Crystal & System & Functional & Si-Sb Wiberg bond order (bond to the leaving group) & Intrinsic atomic orbital charge on the central Si [e] & Intrinsic atomic orbital charge on the leaving Sb [e] & Si-O Wiberg bond order (new bond) \\
\hline
the intermediate in the aqueous oxidation of the Si-Sb bond of SiF3-SbH2 (a cluster model of antimony-doped silicon) by HO2⁻ & 3 further explicit waters, etchant at 1 mol/L, multistep oxidation; at this point: adduct & ωB97M-V/SMD//B3LYP-D4 & 0.86 & 1.64 & 0.09 & 0.56 \\